DFT results

Q: What does HSE give for the (110) surface of Y₅Au₄Al (P4/mmm, #123) (7.5 Å thick) (remark: doubtful)?
A: The electronic density of states near the Fermi level (within about 0.2 eV) is 0.600 states/eV per atom.

Q: What does BLYP give for the (110) surface of Zn2ZrGe2 (Cmcm) (11.2 Å film)?
A: The electronic density of states near the Fermi level (within about 0.2 eV) is 0.398 states/eV per atom.

Q: What does HSE give for the (112̄0) surface of NiSiP₂ (P3m1, #156) (6.9 Å thick)?
A: The electronic density of states near the Fermi level (within about 0.2 eV) is 0.361 states/eV per atom.

Q: What does optB88-vdW give for PdZn₃ (I4/mmm, #139)?
A: The electronic density of states near the Fermi level (within about 0.2 eV) is 0.219 states/eV per atom and the mean Fermi speed is 10.66 10⁵ m/s.

Task: estimate the HISS result for a (100) thin film of Sr₂Ni₃ (thickness of about 8 Å, with substitution of the outermost Sr by Eu) (remark: doubtful: the cells may be in different spin or electronic states, so their differences needn't come from the stated change).
Answer: electronic density of states near the Fermi level (within about 0.2 eV) 0.376 states/eV per atom

Task: estimate the GGA-PBEsol result for the (100) surface of CaFeO₂Cl (C2/m, #12) (9.4 Å thick) (remark: not the ground state).
Answer: electronic density of states near the Fermi level (within about 0.2 eV) 0.471 states/eV per atom, electron spin polarization in an energy window around E_F -40.88 % and largest single-site spin moment (m_max) 3.630 μB

Q: What does r²SCAN give for the (112̄0) surface of Mg₇In₂ (P3̄1m, #162) (8.3 Å thick) (remark: doubtful: the cells may differ in a second way, such as a distortion that only some of them made, so their differences needn't come from the stated change)?
A: The electronic density of states near the Fermi level (within about 0.2 eV) is 0.347 states/eV per atom.

Q: What does GGA-PBEsol give for IrCo4 (I4/mmm)?
A: The electronic density of states near the Fermi level (within about 0.2 eV) is 1.337 states/eV per atom, the electron spin polarization in an energy window around E_F is -29.09 %, the G_Hill is 135.0 GPa, the isotropic Young's modulus in the Voigt–Reuss–Hill (VRH) scheme is 342.0 GPa, the elastic modulus C11 is 467.8 GPa and the elastic modulus C12 is 108.3 GPa.